Calculated properties

| Crystal | Symmetry | System | Method | Remark | Result |
|---|---|---|---|---|---|
| isolated C adatom on the bare InAs(110) surface | - | - | r2SCAN+rVV10 | not checked against measurements; a lower site may have been missed; the adatom is metastable, as it's lower once it enters or rearranges the surface | ΔE_ads from the free atom (negative = exothermic) -3.518 eV |
| a single Os adatom on monolayer MoSe2 | - | - | transition-state theory on HSE06//r2SCAN+rVV10 with r2SCAN+rVV10's prefactor | the same calculation in r2SCAN+rVV10 missed its lab check on barriers; the adatom is metastable, as it's lower once it enters or rearranges the surface; assumes that the spin changes freely along the path | jump rate per path along the easiest diffusion direction at 25 °C 6.6e-06 s⁻¹; jump rate per path along the easiest diffusion direction at 100 °C 0.033 s⁻¹; jump rate per path along the easiest diffusion direction at 250 °C 560 s⁻¹; jump rate per path along the easiest diffusion direction at 400 °C 120000 s⁻¹ |
| diffusion of the interstitial N in bulk RuAl | - | - | PBEsol | the same calculation in r2SCAN missed its lab check | migration barrier Em 1.80 eV |
| Q³ α-cristobalite SiO2(101) surface (4.9 SiOH nm⁻²) | - | band of the O-H stretch of OH bonded to Si (one mode per cell) at the reacting site before the step B-O-H* + HfCl4 → B-O-HfCl3* + HCl (earlier: BCl3 binds at O-H and loses Cl as HCl, then H2O replaces the grafted group's Cl with OH, releasing HCl (twice)), computational cell 1.6 nm² in area | PBEsol | not checked against measurements; rough, from few k-points | infrared intensity per cell, sum of the two in-plane polarizations 180 km/mol |
| 6-cation-layer free-standing (10-10) slab of hexagonal wurtzite GaN (P63mc) | - | 2×1 cell with bare faces: 1 Al substituted for Ga, 33 Å² cell, dopant layer = 2nd cation layer from the surface | one-shot HSE06 on r2SCAN+rVV10 orbitals and geometries | not checked against measurements | solution energy (taking up wurtzite AlN and giving off wurtzite GaN) 0.037 eV per Al |
| amorphous In-Ga oxide (In:Ga = 1:1) | - | Ga atom (bonded to 5 O; 3.52 Å from the defect) at an O vacancy (charge 0; the missing O was bonded to 1 In and 2 Ga; nearest metals Ga at 1.5 Å, In at 1.6 Å, Ga at 2.6 Å, Ga at 3.3 Å and In at 3.4 Å) | r2SCAN | not checked against measurements; a learned potential made the glass; with the core hole its sign may differ | initial-state chemical shift of the Ga 1s binding energy from its mean in the defect-free film -0.12 eV; Ga 1s binding energy shift in the initial-state approximation, relative to the same atom without the defect -0.01 eV |
| dissociation of adsorbed N2H4 into 2 adsorbed NH2 on Mo(321) with 3.0 preadsorbed (CH3)3CN per nm² | - | slab area 1.67 × 10⁻¹⁴ cm² per cell | rev-vdW-DF2 | not checked against measurements; the layer has a lower arrangement that the search missed; the search may have missed a lower arrangement of the layer | energy of reaction with all species adsorbed separately -3.32 eV |
| hydroxylated (-111)-oriented monoclinic HfO2 surface with 2.3 × 10¹⁴ terminal and 2.3 × 10¹⁴ bridging OH per cm² | - | band of the bend of OH bonded to Hf and In (the higher in wavenumber of 2 such; one mode per cell) at the reacting site after the step O-H* + InMe3 → O-InMe2* + CH4, computational cell 1.3 nm² in area | PBEsol | not checked against measurements; another conformer than in r2SCAN+rVV10; noisy force constants; the product may have lower forms | infrared intensity I⊥ (per cell, field perpendicular to the surface plane) 47 km/mol |
| Rh(cyclo[CCHCHCHCH]) adsorbed on Al/Rh-terminated RhAl(110) precovered with 2.0 Al(CH3) per nm² | - | slab area 1.01 × 10⁻¹⁴ cm² per cell | rev-vdW-DF2 | this method missed its lab check on clean surfaces; an adsorbed state may be short-lived | energy of formation from Rh(s), CH4(g) and H2(g) 5.14 eV; change in adsorption energy relative to the clean surface (positive = weaker binding) -1.13 eV |
| alpha-Al2O3 | R-3c | La on Al's site next to interstitial O, charge +1, spin 1/2, about C1 symmetry, nucleus: O with 3 Al at 1.84 to 1.95 Å and 1 La at 2.52 Å, 3.34 Å from the atom with the most spin | r2SCAN on HSE06 geometries | - | eQV_zz/h at the ¹⁷O nucleus 2.26 MHz; spin density integrated over the atom's Voronoi cell 0.071 electrons |
| cobalt monoaluminide | No. 221 | brittle cleavage parallel to the (211) crystallographic plane, both surfaces Co–Al terminated, initial interplanar distance 1.15 Å at the cleavage plane | r2SCAN | not checked against measurements; alternating moments, which are left out, would lower it | unrelaxed work of separation (both surfaces combined) 6.04 J/m²; σ_max of the rigid traction–separation curve 39.4 GPa; separation δ at maximum traction 0.6 angstrom; unrelaxed work of separation per bond broken 0.46 eV |
| Nb adatom on suspended single-layer 1H-MoS2 with a single Re_Mo substitution | - | at the transition state for crossing the sheet | r2SCAN+rVV10 | - | atom-to-midplane distance of the sheet 0.37 angstrom; Nb Bader charge 1.55 e; Hirshfeld magnetic moment of Nb 0.00 μB; net magnetic moment (spin) 0.0 μB; shortest Nb–S interatomic distance 2.32 angstrom; shortest Nb–Mo interatomic distance 2.55 angstrom |
| amorphous Al2O3 on amorphous SiO2 | - | O atom (bonded to 2 Si at 1.69 to 1.73 Å and 1 Al at 1.92 Å; 5.0 Å from the defect's centre; 2.6 Å into the amorphous SiO2 from the interface) at an O vacancy (charge +2; 0.5 Å into the amorphous Al2O3 from the interface) in a stack | PBEsol ΔSCF on HSE06 geometries | atoms' shifts narrowly missed their lab check; one small model of the interface; includes a wider rearrangement of the stack; includes this model's interface dipole | O 1s XPS peak shift toward higher binding energy from the average position inside the amorphous Al2O3 before the defect is introduced 2.74 eV; O 1s initial-state shift with respect to the average binding energy in the interior of the amorphous Al2O3 without the defect 2.46 eV; core-hole screening part of the oxygen 1s XPS peak shift from the mean position inside the defect-free amorphous Al2O3 layer 0.28 eV |
| wurtzite gallium mononitride | No. 186 | point defect Os_Ga, charge 0, spin 1/2, about Cs symmetry, nucleus: Ga with 4 N at 1.92 to 1.95 Å, 3.36 Å from the atom with the most spin, mean of 2 alike | HSE06 | the isotropic part lacks core polarization | principal value of A(⁶⁹Ga) closest to zero 107 MHz; intermediate-magnitude principal value of the ⁶⁹Ga hyperfine tensor 108 MHz; gallium-69 hyperfine parameter along the principal axis of strongest coupling 122 MHz |
| gallium vacancy near the heterointerface of pseudomorphic Al0.25Ga0.75N grown on GaN(0001) | - | 4.2 Å deep on the Al0.25Ga0.75N side of interface 1 with Ga-polar (0001) GaN, 4 N neighbours | r2SCAN | one site in one model; a metastable level in HSE06; the defect moves or rebonds away from this site; not converged with the cell's size; the same calculation in HSE06 missed its lab check | (+3/+2) charge transition level above the VBM of GaN 0.45 eV |
| an O vacancy with added H near the interface of Al2O3 on Ga-terminated GaAs(001) | - | 0.1 Å into the amorphous Al2O3 from interface 1, the upper cation-terminated (001) face of GaAs against Al2O3 | r2SCAN | one site in one model; its depth differs with its charge; this method missed its lab check | arsenic-hydrogen bond length, charge state +3 1.500 angstrom; harmonic As-H stretch wavenumber, charge state +3 2244 cm⁻¹; anharmonic As-H stretch LVM frequency, charge state +3 2167 cm⁻¹; harmonic As-D stretching-mode wavenumber in the +3 charge state 1598 cm⁻¹; anharmonic stretch wavenumber of the As-D bond, charge +3 1558 cm⁻¹ |
| missing O atom with 2 H atoms added, near the boundary of amorphous HfO2 on amorphous SiO2 | - | within non-crystalline SiO2, 0.8 Å from interface no. 1 | HSE06 | one site in one model | net spin magnetic moment in charge state +2 0.00 μB |
| Os2Al3 | I4/mmm | free-standing 0.22 nm thick (110) film, 1 atomic layer, 300 K, current along [1-10] | PBEsol on rescaled r2SCAN geometries | not checked against measurements | ballistic Landauer conductance per unit width at μ − EF = -0.2 eV 3.72 G₀/nm; ballistic Landauer conductance per unit width at μ − EF = -0.1 eV 3.39 G₀/nm; ballistic Landauer conductance per unit width at μ − EF = +0.1 eV 3.21 G₀/nm; ballistic Landauer conductance per unit width at μ − EF = +0.2 eV 2.70 G₀/nm |
| amorphous In-Ga-Zn oxide (In:Ga:Zn = 3:1:1) | - | O atom (bonded to 1 In, 1 Ga and 1 Zn; 2.78 Å from the defect) at an O vacancy (charge +2; the missing O was bonded to 2 In and 2 Zn; nearest metals In at 2.0 Å, In at 2.2 Å, Zn at 2.6 Å, Zn at 2.9 Å and Zn at 3.1 Å) | HSE06 on r2SCAN geometries | such values missed their lab check; a learned potential made the glass; includes a lasting rearrangement of the glass; the sign means little, as η is near 1 | ¹⁷O quadrupolar coupling constant C_Q 4.62 MHz |
| c-boron nitride | - | point defect Si_B, charge 0, spin 1/2, about C3v symmetry, nucleus: B with 4 N at 1.55 to 1.57 Å, 2.58 Å from the atom with the most spin, mean of 3 alike | DD-PBE0 on HSE06 geometries | this charge is never the stable one; the cell is far too small for this state | isotropic ¹¹B hyperfine coupling constant -0.34 MHz; A_dip(¹¹B) (A∥ = A_iso + 2A_dip) 0.69 MHz; nuclear quadrupole coupling constant of ¹¹B 0.51 MHz; spin density integrated over the atom's Voronoi cell 0.015 electrons |
| an N vacancy with added F near the interface of Si2N2O on Si(001) | - | 0.2 Å into the Si from interface 1 | HSE06 | one site in one model; the defect moves or rebonds away from this site; not checked against measurements | EB for F relative to F_i 3.3 Å into a-Si2N2O (EF at Si VBM, EB > 0 bound) 2.32 eV; F passivation (binding) energy vs. interstitial F at 3.3 Å depth in amorphous Si2N2O, EF − EV = Eg/2 in Si, positive if bound 2.22 eV |
| a-HfO2 on a-InGaZn4O7 | - | Ga atom (bonded to 3 O at 1.85 to 1.88 Å and 1 N at 1.96 Å; bonded to the added N; 0.3 Å into the amorphous InGaZn4O7 from the interface) at an O vacancy with added N (charge +2; spin moment 1 μB; 0.6 Å into the amorphous HfO2 from the interface) in a stack | HSE06 ΔSCF | atoms' shifts narrowly missed their lab check; one small model of the interface; the mean of any spin-split line; includes a wider rearrangement of the stack | Ga 2p XPS peak shift toward higher binding energy from the average position inside the amorphous InGaZn4O7 before the defect is introduced 0.07 eV |
| Ta4N5 | No. 87 | Pt solute, chemical potentials bounded by the elemental phases or spontaneous vacancy formation, competing compounds not considered | PBEsol on r2SCAN geometries | not checked against measurements | Ta-rich equilibrium activation enthalpy of interstitial diffusion, with its most stable site as the zero of energy 7.48 eV; N-rich equilibrium activation enthalpy of interstitial diffusion, with its most stable site as the zero of energy 6.15 eV |
| single Co adatom on the Al_0.75Ge_0.25 top layer of Al(111) | - | - | RPBE | the same calculation in r2SCAN+rVV10 missed its lab check on metal adatoms; the adatom is metastable, as it's lower once it enters or rearranges the surface; functionals disagree on its spin; the added element's arrangement is assumed | ΔE_ads from the free atom (negative = exothermic) -3.225 eV |
| wurtzite Zn0.67Mg0.33O doped with 16.7% Ca on the cation sites | - | zero stress, one Zn24Mg16Ca8O48 special quasirandom structure (SQS) | PBEsol | not checked against measurements | unit-cell edge length a 3.344 angstrom; c-axis length 5.176 angstrom |
| baddeleyite (zirconium(IV) oxide) | - | V_O-Nb_Zr complex, charge +2, spin 1/2, on the O site with 3 Zr at a mean 2.09 Å, about C1 symmetry, nucleus: Zr with 6 O at 2.04 to 2.24 Å, 3.57 Å from the atom with the most spin | DD-PBE0 on HSE06 geometries | hardly checked against measurements for such a metal; the isotropic part is numerically unsure by about 3 MHz; the isotropic part lacks core polarization | ⁹¹Zr isotropic hyperfine coupling constant 8.40 MHz |
| otherwise bare InSb(110) | - | reaction C2H5* + H* → C2H6(g) (recombinative desorption) at two top atoms that face each other across a trough (In-C2H5 and Sb-H), slab model with a 1.80 nm² lateral cell | r2SCAN+rVV10 | this method missed its lab check on barriers | activation energy Ea 0.77 eV; Ea,rev (from adsorbed products) 2.08 eV |
| pre-reaction complex for the gas-phase abstraction reaction IrH(PF3)4 + H → Ir(PF3)4 + H2 | - | spin doublet | PW6B95-D3(BJ)//ωB97X-D3(BJ) | not checked against measurements; strong spin-orbit coupling is left out | relative enthalpy at 298 K (vs. separated reactants) -0.3 kJ mol⁻¹ |
| otherwise H-covered Ge(110) | - | reaction I* + H* → HI(g) (recombinative desorption) at two bonded surface atoms (Ge-I and Ge-H), 1.36 nm² cell | HSE06-D3(BJ)//r2SCAN+rVV10 with a CCSD(T) cluster correction | not checked against measurements | reaction energy to the separated products 2.50 eV; ΔE_rxn (adsorbed products, before desorption) 2.05 eV; desorption energy of the volatile product 0.44 eV |
| a-InZnO (In:Zn = 1:3) | - | O atom (bonded to 2 In and 1 Zn; to 3 In without the defect; 2.20 Å from the defect) at an O vacancy holding one H (charge +1; as H on metal; the missing O was bonded to 1 In and 3 Zn; nearest metals In at 1.8 Å, Zn at 2.1 Å, Zn at 2.2 Å, Zn at 2.2 Å and In at 3.3 Å) | HSE06 on r2SCAN geometries | such values missed their lab check; a learned potential made the glass | ¹⁷O quadrupolar coupling constant C_Q 3.72 MHz |
| TiF4(g) + Si2Cl6(g) + 5 H2(g) → TiSi2(s) + 6 HCl(g) + 4 HF(g) | - | - | rev-vdW-DF2 | this method missed its lab check, putting depositions too far uphill | electronic contribution to the reaction energy 8.37 eV; Gibbs free energy of reaction at 200 °C and 1 bar partial pressure of each gas 6.46 eV; Gibbs free energy of reaction at 300 °C and 1 bar partial pressure of each gas 6.02 eV; Gibbs free energy of reaction at 400 °C and 1 bar partial pressure of each gas 5.58 eV |
| Pd at the coincidence interface of Mo(110) with N-terminated TiN(111) | - | substituting on the most compressed Mo site, one solute atom per 0.98 nm², matched at 14:13 surface cells, rotated by 0.8°, TiN strained by 0.2% and -2.7% | r2SCAN | not checked against measurements; an idealized interface, with no sites tried inside the TiN | dopant or impurity segregation energy, bulk Mo substitutional site as zero (negative if trapped) 0.53 eV |